Simulation summary

When Au2SiSb5Se6 (P1, no. 1) (middle pair) is calculated with PBEsol (remark: doubtful: the reference from which the result counts may be unsound), the pair binding energy (negative = bound) is 0.059 eV.
When boron on the silicon site (B_Si) (site 10 of 10) in Sn2Si5 (P1, no. 1) (1 in 20) is calculated with PBEsol (remark: doubtful), the substitution energy E_sub is 0.50 eV.
We ran HISS on a neutral Si vacancy (site 2 of 3) in Sr3La3Si4 (C2) (30-atom cell) and found that its near-Fermi-level density of states (DOS, window half-width ≈ 0.4 eV) is 0.359 states/eV per atom.
When W2Al(11-20) surface (P-3m1, no. 164) (6.6 Å film) is calculated with r2SCAN, the work function φ is 4.86 eV.
We ran r2SCAN on the (10-10) surface of Y3NiGa3Sn2 (P-62m) (18.7 Å film) and found that its mean NN distance is 2.719 Å, its separation of the film's two opposite outermost atomic planes is 16.93 Å and its shortest interatomic distance is 2.555 Å.
We ran PBEsol on Ca2InGaN2 (P4mm, no. 99) (remark: doubtful) and found that its near-Fermi-level density of states (DOS, window half-width ≈ 0.4 eV) is 0.125 states/eV per atom.
When a neutral Se vacancy (site 1 of 2) in Sc4TeSe3 (Pmmm) (32-atom cell) is calculated with HSEsol, the near-Fermi-level density of states (DOS, window half-width ≈ 0.4 eV) is 0.525 states/eV per atom.
When Rh3Cu7 (C2/m, no. 12) is calculated with r2SCAN+SOC, the near-Fermi-level density of states (DOS, window half-width ≈ 0.2 eV) is 0.880 states/eV per atom.
We ran TM on Mg8C8GeN15 (R3m, no. 160) (close pair) (remark: doubtful: it includes the strain energy of another functional's geometry) and found that its pair binding energy (negative = bound) is -2.607 eV.
We ran SCAN+rVV10 on Ta2TiC2Si (I4mm, no. 107) and found that its near-Fermi-level density of states (DOS, window half-width ≈ 0.4 eV) is 0.281 states/eV per atom.
When neutral antisite palladium on the antimony sublattice (Pd_Sb) (10-fold site) in Sr3Pd4Sb4 (Pmmm, no. 47) (33-atom cell) is calculated with HISS, the near-Fermi-level density of states (DOS, window half-width ≈ 0.4 eV) is 0.246 states/eV per atom.
When Mg2GeSi2O8(001) surface (C2/m, no. 12) (22.9 Å film) is calculated with rigid-ion Morse (force field), the surface energy γ is 1.82 J/m2.
We ran r2SCAN on the neutral oxygen vacancy (V_O) (site 3 of 3) in α-BiSeO3Cl (24-atom cell, from the pure elements) and found that its energy of formation is 2.51 eV.
We ran HSE06 on Sc5AsSe4(100) surface (Immm, no. 71) (5.7 Å film) and found that its computed band gap Eg is 0.00 eV.
When Sn2GeSi4C3 (Cm, no. 8) is calculated with LAK, the near-Fermi-level density of states (DOS, window half-width ≈ 0.4 eV) is 0.139 states/eV per atom.
When silver on the copper site (Ag_Cu) (site 1 of 2) in Sr2Cu3O5 (Cmmm, no. 65) (1 in 12) is calculated with GAM (remark: doubtful: it includes the strain energy of another functional's geometry), the substitution energy E_sub is 0.84 eV.
We ran r2SCAN+D3(BJ) on a two-dimensional crystal of ZrMoS2Te2 (Cm, no. 8) (1 layer) and found that its energy of cleavage is 0.45 J/m2.
We ran rev-vdW-DF2 on HfSn3S4Se2Te2 (Cm) and found that its near-Fermi-level density of states (DOS, window half-width ≈ 0.4 eV) is 0.285 states/eV per atom and its Hf2S2SeTe–Sn2S2SeTe mixing energy (Pm endmembers as reference) is 22.74 meV per atom.
When Ga2Te2S3 (C2/m, no. 12) is calculated with r2SCAN+rVV10 (remark: doubtful: it includes the strain energy of another functional's geometry), the enthalpy of formation is -0.41 eV/atom.
We ran r2SCAN+D3(BJ)-ATM on the (100) surface of Sr2Cu2ZnO2S2 (I4/mmm) (7.9 Å film) and found that its electron affinity is 3.02 eV.
We ran r2SCANh on Cs2MgPb (Cmcm, no. 63) and found that its computed largest energy gap near the Fermi level is 0.708 eV and its computed occupied-unoccupied gap is 0.708 eV.
We ran PBEsol on rubidium on the barium site (Rb_Ba) in BaHOI (Pnma, no. 62) (1 in 8) and found that its substitution energy E_sub is 4.32 eV.
We ran LDA on a (100) film of ScAlGe (about 8 Å thick (on the ordered crystal's own axes), with In for the outermost Al) and found that its near-Fermi-level density of states (DOS, window half-width ≈ 0.2 eV) is 0.508 states/eV per atom.
We ran PBEsol on FeOs3In12 (Amm2, no. 38) and found that its enthalpy of formation is 0.02 eV/atom.